Pb-doped Cu Σ5 (310)[001] symmetric tilt grain boundary (fcc), solute at its minimum-energy site, area per solute 0.81 nm² by r²SCAN -> closest Pb-Cu separation at the solute atom 2.72 Å, Bader charge on the Pb solute atom 0.25 e, atomic volume of the Pb solute (Voronoi) 15.7 Å3